Relaxed structures from a DFT study of CH3CH2I adsorbed on Ir(111) precovered with 1.9 (EtCp) per nm²

They can include metastable forms and reference structures, such as a clean host or a free molecule. Learned potentials proposed many of the starting structures, and made any amorphous part.

A slab (C23H32IIr150), relaxed in rev-vdW-DF2 with the first 100 atoms held:
206
Lattice="13.643 0 0 -6.8215 11.8152 0 0 0 30" pbc="T T F"
Ir 1.364 0.788 6
Ir 4.093 0.788 6
Ir 6.821 0.788 6
Ir 9.55 0.788 6
Ir 12.279 0.788 6
Ir 0 3.151 6
Ir 2.729 3.151 6
Ir 5.457 3.151 6
Ir 8.186 3.151 6
Ir 10.914 3.151 6
Ir -1.364 5.514 6
Ir 1.364 5.514 6
Ir 4.093 5.514 6
Ir 6.822 5.514 6
Ir 9.55 5.514 6
Ir -2.729 7.877 6
Ir 0 7.877 6
Ir 2.729 7.877 6
Ir 5.457 7.877 6
Ir 8.186 7.877 6
Ir -4.093 10.24 6
Ir -1.364 10.24 6
Ir 1.364 10.24 6
Ir 4.093 10.24 6
Ir 6.822 10.24 6
Ir 0 0 8.228
Ir 2.729 0 8.228
Ir 5.457 0 8.228
Ir 8.186 0 8.228
Ir 10.914 0 8.228
Ir -1.364 2.363 8.228
Ir 1.364 2.363 8.228
Ir 4.093 2.363 8.228
Ir 6.822 2.363 8.228
Ir 9.55 2.363 8.228
Ir -2.729 4.726 8.228
Ir 0 4.726 8.228
Ir 2.729 4.726 8.228
Ir 5.457 4.726 8.228
Ir 8.186 4.726 8.228
Ir -4.093 7.089 8.228
Ir -1.364 7.089 8.228
Ir 1.364 7.089 8.228
Ir 4.093 7.089 8.228
Ir 6.821 7.089 8.228
Ir -5.457 9.452 8.228
Ir -2.729 9.452 8.228
Ir 0 9.452 8.228
Ir 2.729 9.452 8.228
Ir 5.457 9.452 8.228
Ir 0 1.575 10.456
Ir 2.729 1.575 10.456
Ir 5.457 1.575 10.456
Ir 8.186 1.575 10.456
Ir 10.914 1.575 10.456
Ir -1.364 3.938 10.456
Ir 1.364 3.938 10.456
Ir 4.093 3.938 10.456
Ir 6.822 3.938 10.456
Ir 9.55 3.938 10.456
Ir -2.729 6.301 10.456
Ir 0 6.301 10.456
Ir 2.729 6.301 10.456
Ir 5.457 6.301 10.456
Ir 8.186 6.301 10.456
Ir -4.093 8.665 10.456
Ir -1.364 8.665 10.456
Ir 1.364 8.665 10.456
Ir 4.093 8.665 10.456
Ir 6.821 8.665 10.456
Ir -5.457 11.027 10.456
Ir -2.729 11.027 10.456
Ir 0 11.027 10.456
Ir 2.729 11.027 10.456
Ir 5.457 11.027 10.456
Ir 1.364 0.788 12.684
Ir 4.093 0.788 12.684
Ir 6.821 0.788 12.684
Ir 9.55 0.788 12.684
Ir 12.279 0.788 12.684
Ir 0 3.151 12.684
Ir 2.729 3.151 12.684
Ir 5.457 3.151 12.684
Ir 8.186 3.151 12.684
Ir 10.914 3.151 12.684
Ir -1.364 5.514 12.684
Ir 1.364 5.514 12.684
Ir 4.093 5.514 12.684
Ir 6.822 5.514 12.684
Ir 9.55 5.514 12.684
Ir -2.729 7.877 12.684
Ir 0 7.877 12.684
Ir 2.729 7.877 12.684
Ir 5.457 7.877 12.684
Ir 8.186 7.877 12.684
Ir -4.093 10.24 12.684
Ir -1.364 10.24 12.684
Ir 1.364 10.24 12.684
Ir 4.093 10.24 12.684
Ir 6.822 10.24 12.684
Ir 5.461 0.013 14.911
Ir 8.189 0.003 14.913
Ir 13.639 0.001 14.906
Ir 1.355 2.356 14.902
Ir 4.117 2.352 14.903
Ir 6.821 2.364 14.911
Ir 9.539 2.362 14.898
Ir 12.281 2.356 14.911
Ir -2.733 4.743 14.913
Ir -0.004 4.73 14.88
Ir 2.733 4.729 14.895
Ir 5.479 4.716 14.906
Ir 8.176 4.729 14.932
Ir -4.091 7.089 14.911
Ir -1.382 7.082 14.905
Ir 1.362 7.114 14.906
Ir 4.095 7.107 14.909
Ir 6.828 7.084 14.898
Ir -5.441 9.446 14.916
Ir -2.741 9.441 14.905
Ir 0.007 9.445 14.918
Ir 2.727 9.45 14.911
Ir 5.446 9.437 14.916
Ir -4.088 11.81 14.88
Ir 4.088 11.808 14.896
Ir 9.587 3.916 17.042
Ir 4.06 3.956 17.04
Ir 2.72 6.261 17.046
Ir -1.353 8.669 17.046
Ir -0.037 11.008 17.038
Ir 2.721 1.567 17.052
Ir 8.205 1.57 17.137
Ir 10.908 1.576 17.066
Ir -1.356 3.946 17.067
Ir 1.369 3.952 17.067
Ir 0.001 6.273 17.065
Ir 5.464 6.304 17.056
Ir 8.169 6.312 17.14
Ir 6.809 8.674 17.055
Ir -5.449 11.043 17.074
Ir -2.756 11.045 17.065
Ir 2.743 11.041 17.134
Ir 5.473 11.031 17.052
Ir -0.002 1.586 17.17
Ir 5.419 1.552 17.302
Ir 6.807 3.95 17.28
Ir -2.706 6.291 17.298
Ir 4.122 8.644 17.305
Ir -4.101 8.706 17.303
Ir 1.339 8.654 17.276
C 7.706 1.837 19.183
C 8.662 6.584 19.192
C 2.732 10.482 19.187
C 6.33 1.26 19.277
C 7.501 3.316 19.265
C 6.094 3.608 19.32
C 10.051 6.025 19.279
C -2.643 7.105 19.327
C 8.846 8.065 19.283
C 1.979 8.208 19.314
C 1.541 9.577 19.266
C 3.909 9.566 19.286
C 5.343 2.311 19.36
C 3.478 8.191 19.359
C -3.396 8.401 19.363
H 6.156 0.264 19.691
H 8.272 3.966 19.676
H 10.25 5.035 19.696
H 8.06 8.71 19.685
H 0.587 9.919 19.674
H 4.86 9.912 19.698
I 0.011 1.305 19.834
H 8.484 1.407 19.828
H 3.353 2.966 19.827
H -1.278 3.625 19.823
H 5.674 4.51 19.771
H 3.866 6.13 19.807
H 7.892 6.143 19.84
H -1.649 7.024 19.774
H 1.4 7.395 19.759
H -1.847 9.815 19.816
H 2.74 11.372 19.829
H 3.592 1.223 19.946
H 1.122 4.373 19.87
H -3.487 10.459 19.945
H 5.277 7.19 19.951
C 4.068 2.195 20.16
C 4.194 7.126 20.156
C -2.869 9.571 20.159
C -0.594 3.289 20.62
C 0.585 4.207 20.82
H 0.218 5.192 21.165
H -1.146 3.048 21.537
H 1.29 3.825 21.573
C 4.335 2.334 21.665
C 3.925 7.271 21.66
C -2.866 9.276 21.665
H 4.774 3.314 21.907
H 2.85 7.186 21.884
H -2.231 8.409 21.904
H 5.032 1.558 22.018
H 4.27 8.247 22.033
H -3.883 9.058 22.027
H 3.399 2.234 22.235
H 4.448 6.485 22.227
H -2.483 10.14 22.229

A slab (C23H32IIr150), relaxed in rev-vdW-DF2 with the first 100 atoms held:
206
Lattice="13.643 0 0 -6.8215 11.8152 0 0 0 30" pbc="T T F"
Ir 1.364 0.788 6
Ir 4.093 0.788 6
Ir 6.821 0.788 6
Ir 9.55 0.788 6
Ir 12.279 0.788 6
Ir 0 3.151 6
Ir 2.729 3.151 6
Ir 5.457 3.151 6
Ir 8.186 3.151 6
Ir 10.914 3.151 6
Ir -1.364 5.514 6
Ir 1.364 5.514 6
Ir 4.093 5.514 6
Ir 6.822 5.514 6
Ir 9.55 5.514 6
Ir -2.729 7.877 6
Ir 0 7.877 6
Ir 2.729 7.877 6
Ir 5.457 7.877 6
Ir 8.186 7.877 6
Ir -4.093 10.24 6
Ir -1.364 10.24 6
Ir 1.364 10.24 6
Ir 4.093 10.24 6
Ir 6.822 10.24 6
Ir 0 0 8.228
Ir 2.729 0 8.228
Ir 5.457 0 8.228
Ir 8.186 0 8.228
Ir 10.914 0 8.228
Ir -1.364 2.363 8.228
Ir 1.364 2.363 8.228
Ir 4.093 2.363 8.228
Ir 6.822 2.363 8.228
Ir 9.55 2.363 8.228
Ir -2.729 4.726 8.228
Ir 0 4.726 8.228
Ir 2.729 4.726 8.228
Ir 5.457 4.726 8.228
Ir 8.186 4.726 8.228
Ir -4.093 7.089 8.228
Ir -1.364 7.089 8.228
Ir 1.364 7.089 8.228
Ir 4.093 7.089 8.228
Ir 6.821 7.089 8.228
Ir -5.457 9.452 8.228
Ir -2.729 9.452 8.228
Ir 0 9.452 8.228
Ir 2.729 9.452 8.228
Ir 5.457 9.452 8.228
Ir 0 1.575 10.456
Ir 2.729 1.575 10.456
Ir 5.457 1.575 10.456
Ir 8.186 1.575 10.456
Ir 10.914 1.575 10.456
Ir -1.364 3.938 10.456
Ir 1.364 3.938 10.456
Ir 4.093 3.938 10.456
Ir 6.822 3.938 10.456
Ir 9.55 3.938 10.456
Ir -2.729 6.301 10.456
Ir 0 6.301 10.456
Ir 2.729 6.301 10.456
Ir 5.457 6.301 10.456
Ir 8.186 6.301 10.456
Ir -4.093 8.665 10.456
Ir -1.364 8.665 10.456
Ir 1.364 8.665 10.456
Ir 4.093 8.665 10.456
Ir 6.821 8.665 10.456
Ir -5.457 11.027 10.456
Ir -2.729 11.027 10.456
Ir 0 11.027 10.456
Ir 2.729 11.027 10.456
Ir 5.457 11.027 10.456
Ir 1.364 0.788 12.684
Ir 4.093 0.788 12.684
Ir 6.821 0.788 12.684
Ir 9.55 0.788 12.684
Ir 12.279 0.788 12.684
Ir 0 3.151 12.684
Ir 2.729 3.151 12.684
Ir 5.457 3.151 12.684
Ir 8.186 3.151 12.684
Ir 10.914 3.151 12.684
Ir -1.364 5.514 12.684
Ir 1.364 5.514 12.684
Ir 4.093 5.514 12.684
Ir 6.822 5.514 12.684
Ir 9.55 5.514 12.684
Ir -2.729 7.877 12.684
Ir 0 7.877 12.684
Ir 2.729 7.877 12.684
Ir 5.457 7.877 12.684
Ir 8.186 7.877 12.684
Ir -4.093 10.24 12.684
Ir -1.364 10.24 12.684
Ir 1.364 10.24 12.684
Ir 4.093 10.24 12.684
Ir 6.822 10.24 12.684
Ir 5.46 0.015 14.914
Ir 8.188 0.004 14.913
Ir 13.639 0 14.908
Ir 1.354 2.355 14.903
Ir 4.115 2.353 14.902
Ir 6.82 2.365 14.911
Ir 9.539 2.361 14.897
Ir 12.28 2.354 14.908
Ir -2.733 4.741 14.909
Ir -0.003 4.73 14.878
Ir 2.733 4.729 14.895
Ir 5.479 4.717 14.908
Ir 8.177 4.73 14.929
Ir -4.09 7.089 14.911
Ir -1.381 7.083 14.902
Ir 1.364 7.116 14.908
Ir 4.095 7.11 14.912
Ir 6.829 7.086 14.899
Ir -5.441 9.444 14.92
Ir -2.743 9.442 14.906
Ir 0.003 9.447 14.912
Ir 2.728 9.45 14.911
Ir 5.443 9.436 14.919
Ir -4.088 11.81 14.881
Ir 4.089 11.807 14.895
Ir 9.589 3.914 17.038
Ir 4.06 3.955 17.04
Ir 2.723 6.263 17.049
Ir -1.356 8.668 17.042
Ir -0.04 11.011 17.037
Ir 2.72 1.567 17.053
Ir 8.202 1.566 17.139
Ir 10.908 1.574 17.064
Ir -1.353 3.944 17.063
Ir 1.37 3.953 17.067
Ir 0.004 6.272 17.062
Ir 5.462 6.306 17.059
Ir 8.177 6.309 17.137
Ir 6.808 8.673 17.058
Ir -5.449 11.041 17.075
Ir -2.755 11.043 17.069
Ir 2.747 11.04 17.127
Ir 5.472 11.027 17.056
Ir -0.002 1.584 17.173
Ir 5.418 1.557 17.305
Ir 6.812 3.952 17.269
Ir -2.699 6.291 17.282
Ir 4.118 8.637 17.345
Ir -4.102 8.706 17.327
Ir 1.335 8.656 17.262
C 7.692 1.829 19.184
C 8.697 6.535 19.187
C 1.497 9.631 19.245
C 2.707 10.507 19.181
C 6.301 1.283 19.284
C 7.52 3.311 19.258
C 6.122 3.637 19.311
C 10.09 5.99 19.261
C -2.615 7.081 19.314
C 8.865 8.015 19.299
C 1.903 8.252 19.308
C 3.864 9.568 19.312
C 5.341 2.36 19.355
C 3.398 8.206 19.405
C -3.383 8.366 19.394
H 6.056 7.226 19.644
H 0.541 9.995 19.627
H 6.106 0.297 19.713
H 8.31 3.946 19.658
H 10.301 5 19.672
H 8.067 8.64 19.702
H 4.81 9.91 19.735
H -2.027 10.01 19.699
I -0.051 1.346 19.842
H 8.46 1.388 19.832
H 3.397 3.128 19.826
H -1.271 3.701 19.778
H 5.721 4.548 19.76
H 3.781 6.141 19.842
H 7.942 6.077 19.836
H -1.619 7.005 19.757
H 1.303 7.46 19.761
H 2.725 11.403 19.814
H 3.518 1.372 19.906
H 1.143 4.384 19.863
H -4.373 10.98 19.857
C 4.056 2.303 20.145
C -2.836 9.493 20.247
C 3.994 7.13 20.287
C -0.613 3.352 20.592
C 5.479 7.27 20.583
C -3.876 10.504 20.718
C 0.587 4.238 20.806
H 0.242 5.234 21.14
H 5.707 8.228 21.078
H -2.359 9.02 21.128
H 5.824 6.463 21.247
H 3.425 7.167 21.238
H -4.648 10.027 21.342
H -3.402 11.294 21.32
H -1.191 3.136 21.5
H 1.27 3.84 21.57
C 4.323 2.393 21.654
H 4.824 3.337 21.917
H 4.968 1.566 21.993
H 3.38 2.341 22.219

A slab (C23H32IIr150), relaxed in rev-vdW-DF2 with the first 100 atoms held:
206
Lattice="13.643 0 0 -6.8215 11.8152 0 0 0 30" pbc="T T F"
Ir 1.364 0.788 6
Ir 4.093 0.788 6
Ir 6.821 0.788 6
Ir 9.55 0.788 6
Ir 12.279 0.788 6
Ir 0 3.151 6
Ir 2.729 3.151 6
Ir 5.457 3.151 6
Ir 8.186 3.151 6
Ir 10.914 3.151 6
Ir -1.364 5.514 6
Ir 1.364 5.514 6
Ir 4.093 5.514 6
Ir 6.822 5.514 6
Ir 9.55 5.514 6
Ir -2.729 7.877 6
Ir 0 7.877 6
Ir 2.729 7.877 6
Ir 5.457 7.877 6
Ir 8.186 7.877 6
Ir -4.093 10.24 6
Ir -1.364 10.24 6
Ir 1.364 10.24 6
Ir 4.093 10.24 6
Ir 6.822 10.24 6
Ir 0 0 8.228
Ir 2.729 0 8.228
Ir 5.457 0 8.228
Ir 8.186 0 8.228
Ir 10.914 0 8.228
Ir -1.364 2.363 8.228
Ir 1.364 2.363 8.228
Ir 4.093 2.363 8.228
Ir 6.822 2.363 8.228
Ir 9.55 2.363 8.228
Ir -2.729 4.726 8.228
Ir 0 4.726 8.228
Ir 2.729 4.726 8.228
Ir 5.457 4.726 8.228
Ir 8.186 4.726 8.228
Ir -4.093 7.089 8.228
Ir -1.364 7.089 8.228
Ir 1.364 7.089 8.228
Ir 4.093 7.089 8.228
Ir 6.821 7.089 8.228
Ir -5.457 9.452 8.228
Ir -2.729 9.452 8.228
Ir 0 9.452 8.228
Ir 2.729 9.452 8.228
Ir 5.457 9.452 8.228
Ir 0 1.575 10.456
Ir 2.729 1.575 10.456
Ir 5.457 1.575 10.456
Ir 8.186 1.575 10.456
Ir 10.914 1.575 10.456
Ir -1.364 3.938 10.456
Ir 1.364 3.938 10.456
Ir 4.093 3.938 10.456
Ir 6.822 3.938 10.456
Ir 9.55 3.938 10.456
Ir -2.729 6.301 10.456
Ir 0 6.301 10.456
Ir 2.729 6.301 10.456
Ir 5.457 6.301 10.456
Ir 8.186 6.301 10.456
Ir -4.093 8.665 10.456
Ir -1.364 8.665 10.456
Ir 1.364 8.665 10.456
Ir 4.093 8.665 10.456
Ir 6.821 8.665 10.456
Ir -5.457 11.027 10.456
Ir -2.729 11.027 10.456
Ir 0 11.027 10.456
Ir 2.729 11.027 10.456
Ir 5.457 11.027 10.456
Ir 1.364 0.788 12.684
Ir 4.093 0.788 12.684
Ir 6.821 0.788 12.684
Ir 9.55 0.788 12.684
Ir 12.279 0.788 12.684
Ir 0 3.151 12.684
Ir 2.729 3.151 12.684
Ir 5.457 3.151 12.684
Ir 8.186 3.151 12.684
Ir 10.914 3.151 12.684
Ir -1.364 5.514 12.684
Ir 1.364 5.514 12.684
Ir 4.093 5.514 12.684
Ir 6.822 5.514 12.684
Ir 9.55 5.514 12.684
Ir -2.729 7.877 12.684
Ir 0 7.877 12.684
Ir 2.729 7.877 12.684
Ir 5.457 7.877 12.684
Ir 8.186 7.877 12.684
Ir -4.093 10.24 12.684
Ir -1.364 10.24 12.684
Ir 1.364 10.24 12.684
Ir 4.093 10.24 12.684
Ir 6.822 10.24 12.684
Ir 0.023 0.009 14.944
Ir 5.449 0.019 14.922
Ir 8.185 0.006 14.894
Ir -1.357 2.36 14.905
Ir 1.366 2.36 14.902
Ir 4.105 2.355 14.907
Ir 6.817 2.368 14.913
Ir 9.538 2.362 14.896
Ir 0.006 4.732 14.895
Ir 2.737 4.742 14.914
Ir 5.468 4.72 14.905
Ir 8.168 4.725 14.914
Ir 10.912 4.725 14.887
Ir -4.089 7.109 14.908
Ir -1.356 7.09 14.893
Ir 1.368 7.091 14.909
Ir 4.079 7.083 14.91
Ir 6.824 7.093 14.9
Ir -2.739 9.447 14.906
Ir 2.715 9.445 14.906
Ir 5.464 9.449 14.903
Ir -5.453 9.455 14.907
Ir 0.015 9.451 14.913
Ir -4.1 11.807 14.903
Ir 4.095 11.812 14.888
Ir 4.077 3.944 17.048
Ir -1.373 8.668 17.044
Ir 4.116 8.684 17.048
Ir -2.719 11.035 17.05
Ir 0.004 11.017 17.047
Ir 2.727 1.581 17.067
Ir 10.901 1.572 17.067
Ir 1.377 3.922 17.05
Ir -1.39 3.958 17.067
Ir 9.584 3.95 17.052
Ir -2.718 6.287 17.062
Ir -0.027 6.294 17.145
Ir 5.464 6.308 17.06
Ir 8.19 6.285 17.057
Ir 6.798 8.643 17.145
Ir 5.413 11.037 17.058
Ir 2.74 11.053 17.072
Ir -0.014 1.595 17.155
Ir 8.206 1.562 17.159
Ir 5.445 1.554 17.309
Ir 6.834 3.968 17.27
Ir 2.742 6.283 17.279
Ir -4.07 8.637 17.27
Ir 1.359 8.696 17.27
Ir -5.459 11.029 17.272
C 7.682 1.881 19.199
C 0.428 6.603 19.209
C 7.304 8.874 19.203
C 7.508 10.361 19.25
C 6.291 1.316 19.325
C 5.35 2.41 19.324
C 7.512 3.366 19.268
C 6.11 3.69 19.309
C 1.811 6.014 19.265
C 2.8 7.057 19.315
C 0.671 8.088 19.252
C 8.702 8.32 19.251
C 2.082 8.364 19.307
C -3.982 9.391 19.313
C -4.734 10.677 19.315
H 8.893 7.318 19.647
H 8.297 4.015 19.66
H 5.702 4.603 19.744
H 1.974 5.012 19.669
H -0.091 8.754 19.666
H 2.52 9.262 19.747
H 6.725 11.001 19.66
H -0.102 11.059 19.672
H 8.456 1.435 19.838
I 0.223 2.085 19.799
H 4.355 2.345 19.77
H 3.783 6.949 19.774
H -2.989 9.303 19.758
H -4.33 11.581 19.774
H -1.794 11.507 19.923
H 11.506 0.841 19.953
H 10.847 3.268 20.043
H -0.795 5.008 19.971
H -1.566 6.59 19.992
H 6.186 7.221 19.991
H 5.32 8.763 20.001
C 6.062 0.035 20.087
C -0.61 6.072 20.187
C 6.304 8.301 20.195
C 11.916 1.514 20.721
C 11.058 2.728 20.98
H 10.092 2.403 21.407
C 6.335 0.207 21.587
H 12.204 0.96 21.623
H 11.524 3.421 21.695
C -0.194 6.251 21.653
C 6.715 8.524 21.657
H 7.376 0.511 21.774
H 0.727 5.69 21.878
H -0.005 7.309 21.893
H 7.681 8.045 21.879
H 6.818 9.598 21.882
H 5.676 0.975 22.022
H -0.663 11.078 22.125
H -0.982 5.89 22.331
H 5.965 8.106 22.345
